Cs3RbZn2Sn2 [Pm], 119Sn Mössbauer spectrum by DFT (r2SCAN) => mean isomer shift against CaSnO3 or SnO2 2.00 mm/s
Li₄Fe₃Cr₃Sn₂O₁₆ [No. 1], Sn-119 Moessbauer spectrometry by DFT (r2SCAN) => mean isomer shift against CaSnO3 or SnO2 0.23 mm/s